1. Pb2ZnS2Se [Cmc21], -1.5% biaxial strain in the (001) plane, other dimensions held: HSE06 computed minimum vertical band gap 2.155 eV
2. triclinic C48H20I4 [P-1]: optB86b-vdW computed minimum vertical band gap 2.095 eV
3. monoclinic InS2Sb3Te4 [Pm], -2% biaxial strain in the (001) plane: TASK computed minimum vertical band gap 0.985 eV
4. Hf4SnS9Se [P3m1]: PBEsol0 computed minimum vertical band gap 2.861 eV
5. triclinic C10H8N2O2S [P-1]: HSE06+D3(BJ) computed minimum vertical band gap 3.644 eV, directional harmonic mean hole mass ⟨1/mh*⟩⁻¹ 2.153 mₑ
6. rhombohedral Se3Y2 [R-3]: B3LYP computed minimum vertical band gap 3.499 eV
7. monoclinic C10H10Br6IN2P [C2/m]: r2SCAN+D4 computed minimum vertical band gap 0.885 eV
8. orthorhombic Ag3AsS4 [Pmn21]: r2SCAN50 computed minimum vertical band gap 4.356 eV